Mn3IrRhS8 (space group Cm), at 4 GPa | HSEsol | magnetic moment per atom 0.85 μB/atom
SrVF₆ (space group No. 166), on the lattice of BaVF6 | hybrid DFT (HSE06) | magnetic moment per atom 0.12 μB/atom
HoSb₂O₄I (space group No. 123) | mBEEF | magnetic moment per atom 0.50 μB/atom
FeCoB₂ (space group No. 38) | DFT (PBEsol) | magnetic moment per atom 0.18 μB/atom
MnCu₃Zn₄ (space group No. 123) | TPSS | magnetic moment per atom 0.06 μB/atom
Mn₃FePt₄ (space group No. 123), on the lattice of Mn3FeCo4 | hybrid DFT (HSE06) | magnetic moment per atom 2.16 μB/atom
Na₂MnSnSe₄ (space group No. 82), -2.4% uniaxial strain along [001] | DFT (PBEsol) | magnetic moment per atom 0.00 μB/atom
Sr2UNiO6 (space group Fm-3m) | LDA+U | magnetic moment per atom 0.20 μB/atom
CaFe₃O₄ (space group No. 221), spins parallel | DFT (PBEsol) | magnetic moment per atom 1.50 μB/atom
NbNi₇ (space group No. 225) | DFT (PBEsol) | magnetic moment per atom 0.06 μB/atom
TaIrCo₆ (space group No. 123) | TM | magnetic moment per atom 0.81 μB/atom
Fe₂BiO (space group No. 141) | SOGGA11 | magnetic moment per atom 0.00 μB/atom
YMn₃Zn₉ (space group No. 12) | hybrid DFT (HSE06) (remark: not the ground state) | magnetic moment per atom 0.91 μB/atom
CoCu₅Ni₂ (space group No. 139) | WC | magnetic moment per atom 0.21 μB/atom
Rb₂CuNiCl₆ (space group No. 164) | TM | magnetic moment per atom 0.30 μB/atom
Fe-langasite Sr₃Fe₃Si₂SbO₁₄, spins parallel | r2SCANh | magnetic moment per atom 0.65 μB/atom
Zr4VC4 (space group I4/m) | DFT (PBEsol) | magnetic moment per atom 0.08 μB/atom
Ce₂RhCuGe₄ (space group No. 38) | DFT (PBEsol) | magnetic moment per atom 0.04 μB/atom
Fe₆CN₂ (space group No. 162), at 15 GPa | SOGGA | magnetic moment per atom 0.79 μB/atom
FePtCo₁₄ (space group No. 38) | DFT (r2SCAN) | magnetic moment per atom 1.78 μB/atom
MnNi₂Al₅ (space group No. 139) | SOGGA | magnetic moment per atom 0.29 μB/atom
HfNi7 (space group P-6m2) | hybrid DFT (HSE06) (remark: doubtful: the cell isn't fully relaxed) | magnetic moment per atom 0.44 μB/atom
CuPtF₆ (space group No. 2) | HISS | magnetic moment per atom 0.12 μB/atom
FePdS2 (space group P-6m2), -3% uniaxial strain along [0001] | hybrid DFT (HSE06) | magnetic moment per atom 0.69 μB/atom
Heusler HfCo2Sn (space group Fm-3m) | DFT-LDA | magnetic moment per atom 0.39 μB/atom; vs observed: saturation moment per atom = 0.388 μB (at 4.2 or 5 K)
CmO₂ (space group No. 225), -1.5% biaxial strain in the (111) plane | hybrid DFT (HSE06) | magnetic moment per atom 2.00 μB/atom
TaCo₄Cu (space group No. 216), +1.5% biaxial strain in the (001) plane | DFT-LDA (remark: doubtful) | magnetic moment per atom 0.46 μB/atom
Mn7CuO8 (space group P4/mmm), on the lattice of Mg7CuO8 | DFT-LDA | magnetic moment per atom 1.89 μB/atom
Sc2TiGe (space group Cmcm), on the lattice of TiNb2Ge | DFT (r2SCAN) | magnetic moment per atom 0.85 μB/atom
Hf2VS4Se2 (space group P3m1) | rev-vdW-DF2 | magnetic moment per atom 0.10 μB/atom
V2AgO6 (space group P-1), at 6 GPa | DFT (PBEsol) | magnetic moment per atom 0.00 μB/atom
FeCuC₅N₆O (space group No. 107) | hybrid DFT (HSE06) | magnetic moment per atom 0.07 μB/atom